The reaction Zr-O-H* + Zr(NMe2)4 → Zr-O-Zr(NMe2)3* + HNMe2 (next cycle's ligand exchange; following O-H* + ZrCl4 → O-ZrCl3* + HCl and then O-ZrCl3* + H2O → O-ZrCl2(OH)* + HCl and then O-ZrCl2(OH)* + H2O → O-ZrCl(OH)2* + HCl and then O-ZrCl(OH)2* + H2O → O-Zr(OH)3* + HCl; the grafted Zr is bonded to one O and one OH of the surface) on OH-terminated α-cristobalite SiO₂(101) with 4.9 OH nm⁻² as single silanols (calculated in a cell of 1.63 square nanometers) was studied in r2SCAN+rVV10, where its pre-reaction HOMO level of the slab relative to E_vac equals -7.68 eV, its energy of the slab's lowest unoccupied state relative to the vacuum level before reaction equals -1.26 eV and its Δμz per cell at the TS relative to the surface before reaction (z along the outward normal) equals -0.08 e Å.